First-principles data

We ran GGA-PBEsol on CdNbO3 (R-3m) (constrained to the CuNbO3 lattice) (remark: doubtful: a control may not isolate what it is meant to, or may not be quite as described) and found that its reflectance at 589 nm is 23.21 %, its refractive index at 589 nm is 2.580, its extinction coefficient at 589 nm is 0.789, its refractive index at 193 nm is 2.312 and its extinction coefficient at 193 nm is 1.957.